First-principles data

Crystal & Symmetry & System & Functional & Remark & Result \\
\hline
a-Si3N4 slab terminated by NH2 (4.3 nm⁻²) and NH (4.3 nm⁻²) & - & reaction N-H* + Hf(NEtMe)4 → N-Hf(NEtMe)3* + HNEtMe (Hf(NEtMe)4 = tetrakis(ethylmethylamido)hafnium) at a full inhibitor layer of acetic acid (bound by AcOH + NH2* → C2H3O2* + NH3; 4.3 per nm²), less one molecule per cell,, 1.16 nm² periodic slab model & optB88-vdW//r2SCAN+rVV10 & not checked against measurements; its edge-sharing tetrahedra may be unusually reactive; one patch of a glass that a learned potential made; the slab has a lower form & transition-state energy relative to the separated reactants -0.18 eV; transition-state energy difference between the inhibited and uninhibited surfaces (inhibited − uninhibited, each at its best site) 0.77 eV; reaction energy before product desorption, relative to the separated reactants -0.29 eV; reaction energy from the separated reactants to the separated products -0.06 eV \\
orthorhombic yttrium monosilicide & Cmcm, orthorhombic & substitutional Cl (Cl_Si) in the off-centre configuration & PBEsol + defect scattering theory & not checked against measurements & average residual resistivity per at.% over crystal directions, dilute limit 36.9 μΩ cm per at.% \\
an isolated pair of neutral Nb and Tl atoms & - & lowest electronic state found, relative to the separate atoms & scalar-relativistic MP2 & not checked against measurements; less sure, as one determinant describes the pair poorly & potential energy of interaction with the atoms 0.35 Å apart 11105.1 eV \\
Fe single atom + V_S(top) + V_S(bottom), same column, in free-standing 1H-NbS2 monolayer & - & - & r2SCAN+rVV10 on rev-vdW-DF2 geometries & not checked against measurements; assumes that the spin changes freely; noisy, as this method makes the sheet falsely magnetic & out-of-plane migration barrier through the layer from the landing site 1.54 eV \\